First-principles data

monoclinic CF$_{4}$ (perfluoromethane) (No. 15) / r2SCAN+rVV10 / DOS effective mass m$_{d}$* of the conduction band: 0.66 m0 / N$_{c}$ at room temperature: 1.3e+19 cm^-3 / energy of the next conduction band above the lowest one: 2.44 eV / m$_{h}$: 17 m0 / hole density-of-states effective mass: 30 m0 / effective DOS N$_{v}$ (T = 300 K): 4.1e+21 cm^-3